orthorhombic Sc4Si2N (No. 55) / r2SCAN meta-GGA / maximum on-site magnetic moment: 0.11 μ_B / volume magnetization μ0M: 0.08 T / abs((N_↑ − N_↓)/(N_↑ + N_↓)) at EF: 8 % / min(E_non-FM) − EFM: 4 meV per magnetic atom
monoclinic Sc4V23CuGe24 (No. 5) / r2SCAN meta-GGA / maximum on-site magnetic moment: 0.65 μ_B / volume magnetization μ0M: 0.00 T / abs((N_↑ − N_↓)/(N_↑ + N_↓)) at EF: 2 %
tetragonal CrGeSbO6 (No. 113) / HSE06 hybrid DFT / maximum on-site magnetic moment: 2.41 μ_B / volume magnetization μ0M: 0.00 T / min(E_non-FM) − EFM: -8 meV per magnetic atom
tetragonal ZnMnAl4Se8 (No. 81) / r2SCAN meta-GGA / maximum on-site magnetic moment: 4.30 μ_B / volume magnetization μ0M: 0.00 T / min(E_non-FM) − EFM: -4 meV per magnetic atom